DFT (r2SCAN) gives monoclinic As4 Mn3 Ni1 in P2/m a nearest neighbours (Ni–As) of 2.47 Å and a nearest neighbours (Mn–As) of 2.50 Å. r2SCAN+U+rVV10 predicts that tetragonal Cr1 O10 V3 in P-4m2 has a volume of 12.2 Å³/atom. DFT (r2SCAN) gives the 99Ru Mössbauer effect in hexagonal Ba3 Ir1 Lu1 O9 Ru1 in P63mc an isomer shift against Ru metal (Ru) of 0.01 mm/s, a quadrupole coupling (Ru) of 0.21 mm/s, a field gradient Vzz (Ru) of 2.73 ×10²¹ V/m² and a field gradient's asymmetry (Ru) of 0.14. DFT (r2SCAN) gives monoclinic Co2 Pd2 Pt3 in C2/m a shear modulus of 80.0 GPa, a Young's modulus of 214 GPa, a Poisson ratio of 0.34, a density of 15.3 g/cm³, a hydrostatic bulk modulus of 216 GPa and a universal anisotropy index of 0.90.